Calculated properties

Crystal  Space group  Case  Method  Result
ordered Hf0.5Zr0.5O2  #11  -  HSE06@PBE  theoretical lowest direct band-gap energy E_dir 6.311 eV
ordered GeS0.5Se0.5  #11  2D form, 3-layer slab  r2SCAN  electron affinity 3.6 eV